Simulation summary

PBEsol run on silver zinc tin sulfide (space group I-42m), [110]–[001] shear strain: +5.4% finished: lowest zone-center optical phonon frequency (negative if imaginary) = 36.71 cm-1
PBEsol run on Sn₃PtS₇Se (space group R3m), uniaxially strained by +1% along [0001] finished: lowest zone-center optical phonon frequency (negative if imaginary) = 63.35 cm-1
LDA run on MoTe2, sheet, +4% biaxial strain in its plane finished: lowest zone-center optical phonon frequency (negative if imaginary) = 117.2 cm-1
PET-OMAD-S (machine-learned potential) run on InGa₂P₂Sb (space group P3m1) finished: lowest zone-center optical phonon frequency (negative if imaginary) = 47.38 cm-1